First-principles data

ordered InAs0.25P0.75 (space group Pm, no. 6) by PET-OMAD-S (machine-learned potential) => relative energy taking the Cm atomic ordering with 42% unlike-species pairs as zero -0.604 meV atom⁻¹
In3AlAs4 (space group Amm2) by DFT-LDA => relative energy taking the Cm atomic ordering with 42% unlike-species pairs as zero 4.466 meV atom⁻¹
GaAl3As4 (space group Pm) by DFT (PBE) (remark: doubtful: it includes the strain energy of another functional's geometry) => relative energy taking the Cm atomic ordering with 42% unlike-species pairs as zero -0.189 meV atom⁻¹
ordered Sc0.25Al0.75N (space group Cc, no. 9) by PET-OMAD-S (machine-learned potential) => relative energy taking the Cm atomic ordering with 42% unlike-species pairs as zero -9.133 meV atom⁻¹
ordered In0.75Ga0.25N (space group Pm, no. 6) by SCAN (remark: doubtful: it includes the strain energy of another functional's geometry) => relative energy taking the Cm atomic ordering with 42% unlike-species pairs as zero -7.436 meV atom⁻¹
AsNb3P2 (space group Cm, no. 8), Cm chemical order, 50% hetero-pairs by r2SCAN meta-GGA => relative energy taking the Cm atomic ordering with 42% unlike-species pairs as zero -0.617 meV atom⁻¹
ordered Ga0.75Al0.25Sb (space group Pm, no. 6) by PET-OMAD-S (machine-learned potential) => relative energy taking the Cm atomic ordering with 42% unlike-species pairs as zero -0.013 meV atom⁻¹